Simulation summary

tetragonal HfPd9Bi2 (space group P4/mmm), V_Pd^{×} center (site 4 of 4), periodic cell with 24 atoms by r2SCAN -> density of states N(E) averaged over approximately E_F ± 0.4 eV 0.477 states/eV per atom